formula, symmetry, method, result
tetragonal Mg3CdTe4, "P-4m2, tetragonal", r2SCAN+rVV10, electron eff. mass (ab plane) 0.19 m₀; electron effective mass along c 0.21 m₀
monoclinic BGGS, "C2/c, monoclinic", r2SCAN+rVV10, conduction-band effective mass at 17° from the a axis 0.69 m₀; electron effective mass me* at 17° from the (001) normal 0.85 m₀; electron effective mass along b 1.8 m₀
CsCdMnCl5, C2/c, r2SCAN+U+rVV10, conduction-band effective mass at 6° from the c axis 0.47 m₀; electron effective mass along b 0.70 m₀; effective mass of conduction electrons along a direction inclined 6° to the reciprocal lattice vector a* 0.75 m₀
monoclinic TlSeO3, "P21/c, monoclinic", r²SCAN, conduction-band effective mass at 5° from the a axis 0.78 m₀; electron effective mass along b 1.1 m₀; electron effective mass me* at 5° from the (001) normal 2.0 m₀